Computed values

Q: What does transition-state theory on optB88-vdW//r2SCAN+rVV10 give for the reaction Hf(NMe2)4 → Hf(NMe2)3* + NMe2* (Hf(NMe2)4 = tetrakis(dimethylamido)hafnium) at a full inhibitor layer of 1-octanethiol (bound by OctSH → C8H17S* + ½ H2; 6.1 per nm²), less one molecule per cell, on clean W(110) (in-plane cell area 1.48 nm², pressure of the gas 10 Pa) (remark: not checked against measurements; from a constrained structure, not a true saddle; the inhibitors move aside, over an unknown barrier; with estimated vibrations)?
A: The lg(k/s⁻¹) for the reaction starting from the adsorbed state, 250 °C is -64.6.

Task: estimate the transition-state theory on rev-vdW-DF2//r2SCAN+rVV10 result for the reaction [C7H5O2]* + MoCl5 → Cl* + [C7H5O2]MoCl4 at a full inhibitor layer of benzoic acid (bound by PhCOOH + OH* → C7H5O2* + H2O; 3.4 per nm²), less one molecule per cell, on a-SiO2 (4.1 OH/nm²) (in-plane cell area 1.45 nm², pressure of the gas 10 Pa) (remark: not checked against measurements; one patch of a glass that a learned potential made; the slab has a lower form; with estimated vibrations).
Answer: lg(k/s⁻¹) for the reaction starting from the adsorbed state, 400 °C -3.0

Task: estimate the transition-state theory on rev-vdW-DF2//r2SCAN+rVV10 result for the reaction Ru(chd)(CO)2* + H2 → RuH(CO)2(chd·H)* (and then RuC8H10O2 leaves to the gas) on amorphous HfO2 with 6.7 OH per nm² on which Ru(chd)(CO)3 has adsorbed as Ru(chd)(CO)2* with release of CO (in-plane cell area 1.19 nm², pressure of the gas 10 Pa) (remark: not checked against measurements; a higher saddle may lie on the way; a lower path may exist; one patch of a glass that a learned potential made).
Answer: lg(k/s⁻¹) for the reaction starting from the adsorbed state, 250 °C 5.1

Task: estimate the transition-state theory on rev-vdW-DF2//r2SCAN+rVV10 result for the reaction O-[C3H9Si]* + InMe3 → O-InMe2* + [C3H9Si]Me (InMe3 = trimethylindium) at a full inhibitor layer of (dimethylamino)trimethylsilane (bound by SiMe3(NMe2) + H* → SiC3H9* + C2H7N; 2.7 per nm²) on amorphous Al2O3 with 7.2 OH per nm² (1.11 nm² cell, gas at 10 Pa) (remark: not checked against measurements; one patch of a glass that a learned potential made; the slab has a lower form; with estimated vibrations).
Answer: lg(k/s⁻¹) for the reaction starting from the adsorbed state, 250 °C -7.3